{"formula": "CaMgCuS3", "sg": "P-6, No. 174", "case": "+2% uniaxial strain along [0001]", "xc": "MACE-MPA-0 (machine-learned potential)", "cell volume per atom [Å^3/atom]": 21.4}
{"formula": "HfTiN", "sg": "Cmmm", "case": "-2.4% uniaxial strain along [010]", "xc": "MACE-MPA-0 (machine-learned potential)", "cell volume per atom [Å^3/atom]": 13.8}